Computed values

At the DFT-PBEsol level, ScGeSe (space group P4/nmm, #129) shows a shear modulus of 52 GPa and a Young's modulus of 129 GPa.
At the DFT-r2SCAN level, Zr5C3N2 (space group I4/mmm, #139) shows a volume of 12.7 Å³ per atom.